compound  space group  functional  Debye characteristic temperature from elastic data [K]
orthorhombic Al4P3As  Pmm2, No. 25  PET-MAD-S 1.6 (machine-learned potential)  490.7